First-principles data

harmonic transition-state theory on rev-vdW-DF2 predicts that the reaction Ru(C2H5)Cp(CO)* → Ru(C2H5)(Cp)* + CO* on Ru(10-11) (remark: this method missed its lab check on barriers; the barrier may be far too high, as the path may not begin at the reactant's lowest pose; the path may not begin at the reactant's pose) has a base-10 logarithm of the per-site reverse rate constant in s⁻¹ at 300 °C and unit coverages of 4.0. harmonic transition-state theory on optB88-vdW//rev-vdW-DF2 gives the reaction Ti(CH3)Cl3* → TiCl3* + CH3* on Si-terminated C49-TiSi2(021) (axes a < c < b) (remark: the same calculation in rev-vdW-DF2 missed its lab check on barriers; the surface itself rearranges; DFT didn't follow the whole path) a base-10 logarithm of the per-site reverse rate constant in s⁻¹ at 300 °C and unit coverages of -6.7. harmonic transition-state theory on RPBE//rev-vdW-DF2 predicts that H–P bond cleavage (PH* → H* + P*) on the Si termination of hexagonal MoSi2(10-11) has a base-10 logarithm of the per-site reverse rate constant in s⁻¹ at 300 °C and unit coverages of 6.7. harmonic transition-state theory on optB88-vdW//rev-vdW-DF2 gives scission of surface-bound SiBrCH3 into surface-bound CH3 and SiBr on Mo(110) (remark: the same calculation in rev-vdW-DF2 missed its lab check on barriers; a reactant or product has no intact minimum) a base-10 logarithm of the per-site reverse rate constant in s⁻¹ at 300 °C and unit coverages of 3.0.